Computed values

[PBEsol at r2SCAN's lattice] cubic diamond (C), magnesium-boron pair (Mg_C–B_C), charge 0, Cs but nearly C3v symmetry: mean distance from B to 3 C neighbours (for the defect's B) = 1.520 Å